Computed values

| crystal | space group | functional | E_form [eV atom⁻¹] |
|---|---|---|---|
| Pd3Sb | Pm-3m | MS-PBEl | -0.4 |